Computed values

Calculations on Ruddlesden-Popper Sr5Ti4O13 with 2 La for Sr and 2 Al for Ti in 2 formula units (lowest arrangement found, stress-free, space group P-1) with r²SCAN+rVV10 (remark: not checked against measurements; its symmetry isn't settled) yield an effective coordination number of La of 11.6, a largest displacement of La from its ideal site of 0.00 Å, a mean bond length of Ti of 1.946 Å, a shortest bond of Ti of 1.894 Å, an effective coordination number of Ti of 6 and a largest displacement of Ti from its ideal site of 0.05 Å.
With r²SCAN+rVV10, we obtain for antipolar orthorhombic (Pbca) ZrO2 with La on 6.25% of the cation sites and Ta on 6.25% of the cation sites (clamped to the polar phase's (001) plane at +2% biaxial strain, in its own lowest orientation, one quasi-random Zr28La2Ta2O64 cell) an effective coordination number of La of 6.9, a mean bond length of La of 2.396 Å, an effective coordination number of Zr of 6.7, a mean bond length of Zr of 2.165 Å, an effective coordination number of Ta of 6.7 and a mean bond length of Ta of 2.063 Å.
With r²SCAN+rVV10, we obtain for HfO2 + 6.25 at.% La (cation basis), orthorhombic Pbca, antipolar, with 1.56% of O sites empty to balance the dopant charge (in-plane cell vectors of the polar phase's (111) plane scaled by -2% biaxial strain, own orientation of lowest energy, one special quasi-random Hf30La2O63 cell) an effective coordination number of La of 6.4, a mean bond length of La of 2.362 Å, an effective coordination number of Hf of 6.7, a mean bond length of Hf of 2.118 Å, an effective coordination number of O of 3.4 and a mean bond length of O of 2.122 Å.
Calculations on lanthanum and vanadium co-doped tetragonal-phase HfO2 (P42/nmc), at 6.25% and 6.25% of cation sites, respectively (no applied stress, one SQS realization with cell contents Hf28La2V2O64) with r²SCAN+rVV10 (remark: the tetragonal cell is distorted, and is tetragonal only on average) yield an effective coordination number of La of 7.7, a mean bond length of La of 2.417 Å, an effective coordination number of Hf of 6.5, a mean bond length of Hf of 2.132 Å, an effective coordination number of V of 4.0 and a mean bond length of V of 1.741 Å.